First-principles data

The reaction O-[C4H12NSi]* + Ru(dmpd)2 → O-Ru(dmpd)* + [C4H12NSi]dmpd (Ru(dmpd)2 = bis(2,4-dimethylpentadienyl)ruthenium) at a full inhibitor layer of bis(dimethylamino)dimethylsilane (bound by SiMe2(NMe2)2 + H* → SiC4H12N* + C2H7N; 2.1 per nm²), less one molecule per cell, on a-SiO2 with a surface OH coverage of 4.1 per nm² (1.45 nm² surface unit cell) was studied in r²SCAN+rVV10 (remark: not checked against measurements; from a constrained structure, not a true saddle; one patch of a glass that a learned potential made; the reference layer relaxed to a lower form; the slab has a lower form), where its apparent barrier (transition state vs. separated reactants) equals 3.90 eV and its barrier height measured from the adsorbed state equals 4.68 eV.
Within r²SCAN+rVV10, the reaction [C5H5N]* + MoO2Cl2 → [C5H5N]·MoO2Cl2 at a full inhibitor layer of pyridine (bound by pyridine → pyridine*; 0.9 per nm²) on a-Al2O3 with a surface OH coverage of 7.2 per nm² (1.11 nm² surface unit cell) (remark: not checked against measurements; one patch of a glass that a learned potential made; the slab has a lower form) is found to have an apparent barrier (transition state vs. separated reactants) of -0.07 eV, a barrier height measured from the adsorbed state of 1.70 eV, a ΔE, separated reactants → adsorbed products of -0.55 eV and a ΔE, separated reactants → separated products of 0.57 eV.
The reaction O-[C3H9Si]* + MoCl5 → O-MoCl4* + [C3H9Si]Cl at a full inhibitor layer of (dimethylamino)trimethylsilane (bound by SiMe3(NMe2) + H* → SiC3H9* + C2H7N; 2.5 per nm²), less one molecule per cell, on amorphous HfO2 with 6.7 OH per nm² (1.19 nm² cell) was studied in optB88-vdW//r²SCAN+rVV10 (remark: not checked against measurements; one patch of a glass that a learned potential made; other bonds change too), where its apparent barrier (transition state vs. separated reactants) equals 0.15 eV, its barrier height measured from the adsorbed state equals 2.24 eV, its ΔE, separated reactants → adsorbed products equals -2.09 eV and its ΔE, separated reactants → separated products equals -1.26 eV.
Within optB88-vdW//r²SCAN+rVV10, the reaction TaCl5 → TaCl4* + Cl* at a full inhibitor layer of butanethiol (bound by BuSH → C4H9* + S* + ½ H2; 2.7 per nm²), less one molecule per cell, on bare (110) face of tungsten (1.48 nm² surface unit cell) (remark: not checked against measurements; an unconfirmed saddle; the inhibitors move aside, over an unknown barrier) is found to have an apparent barrier (transition state vs. separated reactants) of -2.65 eV and a barrier height measured from the adsorbed state of 0.38 eV.
Within optB88-vdW//r²SCAN+rVV10, the reaction Ru(cymene)(chd) → Ru(cymene)* + chd* (Ru(cymene)(chd) = (1,3-cyclohexadiene)(p-cymene)ruthenium) at a full inhibitor layer of butanethiol (bound by BuSH → C4H9S* + ½ H2; 5.7 per nm²) on bare (0001) face of ruthenium (1.57 nm² surface unit cell) (remark: not checked against measurements; a surface atom is drawn up, over an unknown barrier; from a constrained structure, not a true saddle; its electronic state is in doubt) is found to have an apparent barrier (transition state vs. separated reactants) of 7.52 eV, a barrier height measured from the adsorbed state of 8.41 eV and a transition-state energy difference between the inhibited and uninhibited surfaces (inhibited − uninhibited, each at its best site) of 9.58 eV.
The reaction Ru(dmbd)(CO)3 → RuC9H10O3(NH2)* (in which the surface's Si-N bond parts, with what it took from the surface in brackets; Ru(dmbd)(CO)3 = tricarbonyl(2,3-dimethylbutadiene)ruthenium) at a full inhibitor layer of acetylacetone (enol) (bound by Hacac + NH2* → C5H7O2* + NH3; 3.4 per nm²) on a-Si3N4 with 4.3 NH2/nm² and 4.3 NH/nm² (1.16 nm² surface unit cell) was studied in optB88-vdW//r²SCAN+rVV10 (remark: not checked against measurements; from a constrained structure, not a true saddle; its edge-sharing tetrahedra may be unusually reactive; one patch of a glass that a learned potential made; other bonds change too; the slab has a lower form), where its apparent barrier (transition state vs. separated reactants) equals 3.37 eV, its barrier height measured from the adsorbed state equals 4.14 eV and its transition-state energy difference between the inhibited and uninhibited surfaces (inhibited − uninhibited, each at its best site) equals 2.52 eV.